## (0001) face of alpha-quartz SiO₂ bearing 9.7 geminal silanols per square nanometer, etch step (*O)SiCl3 + HCl(g) + H2O(g) → *OH + H2O(g) + SiCl4(g) (HCl breaking the last Si-O back bond, with H2O as the proton's relay; once the site has reacted with 1 HCl), A_cell = 1.44 nm²
transition-state theory on HSE06-D3(BJ)//r2SCAN+rVV10 with a ωB97M-V cluster correction results
remark: r2SCAN+rVV10 missed its lab check on barriers; a lower adsorbed state, with the proton already passed, may exist
log₁₀ of the surface reaction rate constant k (s⁻¹) from the adsorbed state at 25 °C: -7.5
log₁₀ of the surface reaction rate constant k (s⁻¹) from the adsorbed state at 250 °C: 1.1
log₁₀ of the surface reaction rate constant k (s⁻¹) from the adsorbed state at 600 °C: 5.7

## strained Si(001)-2x1:H (+3.0% in-plane, negative for compression), reaction H* + H* → H2(g) (recombinative desorption) at neighbouring atoms of two dimers in one row (Si-H and Si-H), in-plane supercell area 2.51 nm²
transition-state theory on HSE06-D3(BJ)//r2SCAN+rVV10 results
remark: r2SCAN+rVV10 missed its lab check on barriers
log10 of the rate coefficient for crossing the barrier, in s⁻¹, at 400 °C: -3.3
log10 of the rate coefficient for crossing the barrier, in s⁻¹, at 600 °C: 0.7
log10 of the rate coefficient for crossing the barrier, in s⁻¹, at 800 °C: 3.2
log10 of the rate coefficient for crossing the barrier, in s⁻¹, at 1000 °C: 4.9

## H-covered Si(110) surface, apart from the reacting sites, reaction GeH3* + H* → GeH2* + H2(g) (elimination from an adsorbed fragment; the group's H leaves with the other site's H) at two bonded surface atoms (Ge-GeH3 and Ge-H), in-plane supercell area 1.25 nm²
transition-state theory on HSE06-D3(BJ)//r2SCAN+rVV10 with a CCSD(T) cluster correction results
remark: not checked against measurements; may be too high, as the path was followed without spin
log10 of the rate coefficient for crossing the barrier, in s⁻¹, at 400 °C: -3.6
log10 of the rate coefficient for crossing the barrier, in s⁻¹, at 600 °C: 0.3
log10 of the rate coefficient for crossing the barrier, in s⁻¹, at 800 °C: 2.7
log10 of the rate coefficient for crossing the barrier, in s⁻¹, at 1000 °C: 4.3